Q: What does HLE17 give for triclinic InS₃ (space group #1)?
A: The orientationally averaged effective hole mass (harmonic average) is 2.093 m_e.

Q: What does DFT (PBEsol) give for CaCu2Zn2 (space group I4/mmm) (remark: without LO-TO splitting)?
A: The highest optical phonon frequency at Γ is 217 1/cm.

Q: What does WC give for trigonal MgYGaGe₂ (space group #156)?
A: The average volume per atom is 21.3 Å³ per atom.

Q: What does MACE-MPA-0 (machine-learned potential) give for tetragonal lithium aluminum selenide (space group #122)?
A: The average volume per atom is 23.7 Å³ per atom.